DFT results

Crystal, Space group, Functional, Result
Ac2ONI, I-4m2, r²SCAN+rVV10 shifted to the HSE06 gap, "calculated absorption onset relative to the band gap 0.49 eV; lowest photon energy with direct absorption coefficient α_dir ≥ 10 μm⁻¹ 3.75 eV; α_dir(589 nm) 0.00 per μm; ideal solar cell efficiency η (thickness L = 0.5 μm, direct absorption) 6.7 %"
K2Li2SnTe4, Fmm2, r²SCAN+rVV10 shifted to the HSE06 gap, "calculated absorption onset relative to the band gap 0.64 eV; lowest photon energy with direct absorption coefficient α_dir ≥ 10 μm⁻¹ 2.64 eV; α_dir(589 nm) 0.21 per μm; ideal solar cell efficiency η (thickness L = 0.5 μm, direct absorption) 12.4 %"
CuScSnSe3, "P21/m, #11", r²SCAN shifted to the HSE06 gap, "calculated absorption onset relative to the band gap 0.64 eV; lowest photon energy with direct absorption coefficient α_dir ≥ 10 μm⁻¹ 2.58 eV; α_dir(589 nm) 1.9 per μm; ideal solar cell efficiency η (thickness L = 0.5 μm, direct absorption) 14.6 %"
VI2Br, "C2/m, #12", r²SCAN+U+rVV10 shifted to the HSE06 gap, "calculated absorption onset relative to the band gap 0.29 eV; lowest photon energy with direct absorption coefficient α_dir ≥ 10 μm⁻¹ 1.92 eV; α_dir(589 nm) 16 per μm; ideal solar cell efficiency η (thickness L = 0.5 μm, direct absorption) 24.0 %"
BaLa2VO5, "Immm, #71", r²SCAN+U shifted to the HSE06 gap, "calculated absorption onset relative to the band gap 0.14 eV; lowest photon energy with direct absorption coefficient α_dir ≥ 10 μm⁻¹ 1.83 eV; α_dir(589 nm) 15 per μm; ideal solar cell efficiency η (thickness L = 0.5 μm, direct absorption) 27.2 %"
CsKCuAs, P21/m, r²SCAN+rVV10 shifted to the HSE06 gap, "calculated absorption onset relative to the band gap 0.53 eV; lowest photon energy with direct absorption coefficient α_dir ≥ 10 μm⁻¹ 2.41 eV; ideal solar cell efficiency η (thickness L = 0.5 μm, direct absorption) 22.8 %"
BiAuO3, "Pnma, #62", r²SCAN+rVV10 shifted to the HSE06 gap, "calculated absorption onset relative to the band gap 0.13 eV; lowest photon energy with direct absorption coefficient α_dir ≥ 10 μm⁻¹ 3.27 eV; α_dir(589 nm) 0.42 per μm; ideal solar cell efficiency η (thickness L = 0.5 μm, direct absorption) 18.3 %"
SnSbO2Br, Cmcm, r²SCAN shifted to the HSE06 gap, "calculated absorption onset relative to the band gap 0.53 eV; lowest photon energy with direct absorption coefficient α_dir ≥ 10 μm⁻¹ 3.55 eV; α_dir(589 nm) 0.00 per μm; ideal solar cell efficiency η (thickness L = 0.5 μm, direct absorption) 5.9 %"
Tl5At2F3, "C2/m, #12", r²SCAN+rVV10 shifted to the HSE06 gap, "calculated absorption onset relative to the band gap 0.56 eV; lowest photon energy with direct absorption coefficient α_dir ≥ 10 μm⁻¹ 2.92 eV; α_dir(589 nm) 0.00 per μm; ideal solar cell efficiency η (thickness L = 0.5 μm, direct absorption) 6.6 %"
ordered Mg2Sn0.5Si0.5, "P4/mmm, #123", r²SCAN shifted to the HSE06 gap, "calculated absorption onset relative to the band gap 1.60 eV; lowest photon energy with direct absorption coefficient α_dir ≥ 10 μm⁻¹ 2.40 eV; α_dir(589 nm) 3.0 per μm; ideal solar cell efficiency η (thickness L = 0.5 μm, direct absorption) 1.2 %"
BaFe2Se3, Pm, r²SCAN+rVV10 shifted to the HSE06 gap, "calculated absorption onset relative to the band gap 0.03 eV; lowest photon energy with direct absorption coefficient α_dir ≥ 10 μm⁻¹ 2.19 eV; α_dir(589 nm) 2.3 per μm; ideal solar cell efficiency η (thickness L = 0.5 μm, direct absorption) 21.9 %"
LaNI, "C2/m, #12", r²SCAN+rVV10 shifted to the HSE06 gap, "calculated absorption onset relative to the band gap 0.50 eV; lowest photon energy with direct absorption coefficient α_dir ≥ 10 μm⁻¹ 2.82 eV; α_dir(589 nm) 6.2 per μm; ideal solar cell efficiency η (thickness L = 0.5 μm, direct absorption) 21.2 %"
CsLiCeSe3, P21/m, r²SCAN+rVV10 shifted to the HSE06 gap, "calculated absorption onset relative to the band gap 0.24 eV; lowest photon energy with direct absorption coefficient α_dir ≥ 10 μm⁻¹ 2.41 eV; α_dir(589 nm) 2.7 per μm; ideal solar cell efficiency η (thickness L = 0.5 μm, direct absorption) 18.9 %"
ordered K1.5Li1.5As, "R-3m, #166", r²SCAN+rVV10 shifted to the HSE06 gap, "calculated absorption onset relative to the band gap 0.22 eV; lowest photon energy with direct absorption coefficient α_dir ≥ 10 μm⁻¹ 2.52 eV; α_dir(589 nm) 4.3 per μm; ideal solar cell efficiency η (thickness L = 0.5 μm, direct absorption) 22.3 %"
Li2MnN2, "P-3m1, #164", r²SCAN shifted to the HSE06 gap, "calculated absorption onset relative to the band gap 0.24 eV; lowest photon energy with direct absorption coefficient α_dir ≥ 10 μm⁻¹ 2.42 eV; α_dir(589 nm) 0.030 per μm; ideal solar cell efficiency η (thickness L = 0.5 μm, direct absorption) 15.4 %"
AcFeN2, "P3121, #152", r²SCAN shifted to the HSE06 gap, "calculated absorption onset relative to the band gap 0.22 eV; lowest photon energy with direct absorption coefficient α_dir ≥ 10 μm⁻¹ 2.59 eV; α_dir(589 nm) 0.00 per μm; ideal solar cell efficiency η (thickness L = 0.5 μm, direct absorption) 9.9 %"
InIrSe3, "C2/m, #12", r²SCAN+rVV10 shifted to the HSE06 gap, "calculated absorption onset relative to the band gap 0.43 eV; lowest photon energy with direct absorption coefficient α_dir ≥ 10 μm⁻¹ 1.61 eV; α_dir(589 nm) 31 per μm; ideal solar cell efficiency η (thickness L = 0.5 μm, direct absorption) 19.1 %"
Tl3PaF7, "Cm, #8", r²SCAN shifted to the HSE06 gap, "calculated absorption onset relative to the band gap 0.06 eV; lowest photon energy with direct absorption coefficient α_dir ≥ 10 μm⁻¹ 6.10 eV; α_dir(589 nm) 1.3 per μm; ideal solar cell efficiency η (thickness L = 0.5 μm, direct absorption) 17.5 %"
MgCrSF5, "P1, #1", r²SCAN+U shifted to the HSE06 gap, "calculated absorption onset relative to the band gap 0.27 eV; lowest photon energy with direct absorption coefficient α_dir ≥ 10 μm⁻¹ 5.00 eV; α_dir(589 nm) 0.00 per μm; ideal solar cell efficiency η (thickness L = 0.5 μm, direct absorption) 5.0 %"
K4Sn3Se8, "Ccce, #68", r²SCAN+rVV10 shifted to the HSE06 gap, "calculated absorption onset relative to the band gap 0.12 eV; lowest photon energy with direct absorption coefficient α_dir ≥ 10 μm⁻¹ 3.00 eV; α_dir(589 nm) 0.00 per μm; ideal solar cell efficiency η (thickness L = 0.5 μm, direct absorption) 11.4 %"
CeAg2Sc2S6, "C2/m, #12", r²SCAN shifted to the HSE06 gap, "calculated absorption onset relative to the band gap 0.25 eV; lowest photon energy with direct absorption coefficient α_dir ≥ 10 μm⁻¹ 2.47 eV; α_dir(589 nm) 1.7 per μm; ideal solar cell efficiency η (thickness L = 0.5 μm, direct absorption) 19.6 %"
CaMg3GeN4, "Cm, #8", r²SCAN shifted to the HSE06 gap, "calculated absorption onset relative to the band gap 0.45 eV; lowest photon energy with direct absorption coefficient α_dir ≥ 10 μm⁻¹ 3.69 eV; α_dir(589 nm) 0.00 per μm; ideal solar cell efficiency η (thickness L = 0.5 μm, direct absorption) 8.8 %"
AcAg2O4, C2/c, r²SCAN shifted to the HSE06 gap, "calculated absorption onset relative to the band gap 0.12 eV; lowest photon energy with direct absorption coefficient α_dir ≥ 10 μm⁻¹ 1.68 eV; α_dir(589 nm) 18 per μm; ideal solar cell efficiency η (thickness L = 0.5 μm, direct absorption) 26.4 %"
LiBa2TcH6, P-3m1, r²SCAN shifted to the HSE06 gap, "calculated absorption onset relative to the band gap 0.26 eV; lowest photon energy with direct absorption coefficient α_dir ≥ 10 μm⁻¹ 2.93 eV; α_dir(589 nm) 0.00 per μm; ideal solar cell efficiency η (thickness L = 0.5 μm, direct absorption) 7.2 %"
Li2ZnSiTe4, "I-4, #82", r²SCAN+rVV10 shifted to the HSE06 gap, "calculated absorption onset relative to the band gap 0.53 eV; lowest photon energy with direct absorption coefficient α_dir ≥ 10 μm⁻¹ 2.99 eV; α_dir(589 nm) 0.00 per μm; ideal solar cell efficiency η (thickness L = 0.5 μm, direct absorption) 5.7 %"
SrPuH2Cl8, "C2/m, #12", r²SCAN+rVV10 shifted to the HSE06 gap, "calculated absorption onset relative to the band gap 0.83 eV; lowest photon energy with direct absorption coefficient α_dir ≥ 10 μm⁻¹ 5.01 eV; α_dir(589 nm) 0.00 per μm; ideal solar cell efficiency η (thickness L = 0.5 μm, direct absorption) 3.0 %"
C2H12BI3N2, "P21/m, #11", r²SCAN+rVV10 shifted to the HSE06 gap, "calculated absorption onset relative to the band gap 0.04 eV; lowest photon energy with direct absorption coefficient α_dir ≥ 10 μm⁻¹ 1.85 eV; ideal solar cell efficiency η (thickness L = 0.5 μm, direct absorption) 26.2 %"
Ba2PdBr6, P21/c, r²SCAN+rVV10 shifted to the HSE06 gap, "calculated absorption onset relative to the band gap 0.05 eV; lowest photon energy with direct absorption coefficient α_dir ≥ 10 μm⁻¹ 2.42 eV; α_dir(589 nm) 0.00 per μm; ideal solar cell efficiency η (thickness L = 0.5 μm, direct absorption) 9.0 %"
Y2ZrSe5, "Cmcm, #63", r²SCAN+rVV10 shifted to the HSE06 gap, "calculated absorption onset relative to the band gap 0.31 eV; lowest photon energy with direct absorption coefficient α_dir ≥ 10 μm⁻¹ 2.48 eV; α_dir(589 nm) 0.71 per μm; ideal solar cell efficiency η (thickness L = 0.5 μm, direct absorption) 16.9 %"
Pb2PdO6, "Pnnm, #58", r²SCAN shifted to the HSE06 gap, "calculated absorption onset relative to the band gap 0.80 eV; lowest photon energy with direct absorption coefficient α_dir ≥ 10 μm⁻¹ 2.99 eV; α_dir(589 nm) 0.42 per μm; ideal solar cell efficiency η (thickness L = 0.5 μm, direct absorption) 11.5 %"
Sr2Bi2Te5, "P-3m1, #164", r²SCAN+rVV10 shifted to the HSE06 gap, "calculated absorption onset relative to the band gap 0.37 eV; lowest photon energy with direct absorption coefficient α_dir ≥ 10 μm⁻¹ 1.86 eV; α_dir(589 nm) 24 per μm; ideal solar cell efficiency η (thickness L = 0.5 μm, direct absorption) 24.4 %"
BiTeCl, "P63mc, #186", r²SCAN+rVV10 shifted to the HSE06 gap, "calculated absorption onset relative to the band gap 0.31 eV; lowest photon energy with direct absorption coefficient α_dir ≥ 10 μm⁻¹ 2.69 eV; α_dir(589 nm) 0.95 per μm; ideal solar cell efficiency η (thickness L = 0.5 μm, direct absorption) 18.9 %"